First-principles data

Compound  System  Method  Remark  Result
Co diffusion along the coincidence interface of Cu(111) with N-terminated wurtzite AlN(000-1)  periodic interface cell with 13:9 surface cells, 13.9° between the lattices, AlN strain -2.2% × -2.2%  GGA-PBEsol  the same calculation in r2SCAN missed its lab check; an idealized interface; the cell's two interfaces act on each other across the thin layer  energy of the substitutional Co above the most stable state of Co there 0.10 eV; energy of the pair of substitutional Co and a vacancy on Cu sites above the most stable state of Co there 0.66 eV; energy of the Co interstitial or interstitialcy above the most stable state of Co there 0.00 eV
Co diffusion in bulk Cu  -  GGA-PBEsol  the same calculation in r2SCAN missed its lab check  energy of the substitutional Co above the most stable state of Co there 0.00 eV; energy of the pair of substitutional Co and a vacancy on Cu sites above the most stable state of Co there 1.25 eV